Simulation summary

CsCl-type MgPd | EAM (force field) (remark: without LO-TO splitting) | highest-frequency Γ mode without LO–TO splitting 279 1/cm
ordered YTa0.5Nb0.5O4 [C2, #5], -2% biaxial strain parallel to (001) | DFT (PBE) | harmonic mean of the directional hole effective masses 1.844 m_0
Ta2NbWO8 [Imm2], +1.6% biaxial strain in the (001) plane | DFT (PBEsol) (remark: doubtful) | shortest O–neighbor distance in the first coordination shell 1.987 Å
Al3P2As [Imm2, #44], lattice parameters set to Ga3P2As values | DFT (PBEsol) | Debye temperature derived from elastic moduli 468.5 K